Calculated properties

crystal; symmetry; method; result; experimental value
Ge1 S4 Tl4; Cc; r²SCAN+rVV10; "density 6.88 g/cm3; ΔE vs. competing phases -25 meV/atom; E_coh per atom 3.36 eV atom⁻¹"; Ge1 S4 Tl4 (monoclinic): density 6.83 g/cm³ (X-ray density)
Co1 Li5 O4; C2; r2SCAN; "density 2.83 g/cm3; E_coh per atom 4.20 eV atom⁻¹"; -
CrVO3; R32; r²SCAN+U; "density 5.04 g/cm3; ΔE vs. competing phases 12 meV/atom"; -
Mn2 Mo1 O6 Ta1; R3; r²SCAN+U; "density 6.86 g/cm3; ΔE vs. competing phases 6 meV/atom"; -
Sn2SeS; Pmc21; PBE; "density 5.34 g/cm3; ΔE vs. competing phases 5 meV/atom; E_coh per atom 3.45 eV atom⁻¹"; -
Hf5 Os3; P6₃/mcm; PBE; "density 15.98 g/cm3; E_coh per atom 7.56 eV atom⁻¹; total density of states (TDOS) at EF 0.67 per eV per atom"; -
Eu3Pt7B2; R-3m; r2SCAN; "density 14.99 g/cm3; ΔE vs. competing phases -18 meV/atom; E_coh per atom 5.82 eV atom⁻¹; total density of states (TDOS) at EF 0.56 per eV per atom"; -
Cl4 F2 Rb2 Ta1; C2/m; r²SCAN+rVV10; "density 3.89 g/cm3; ΔE vs. competing phases 7 meV/atom; E_coh per atom 4.35 eV atom⁻¹"; -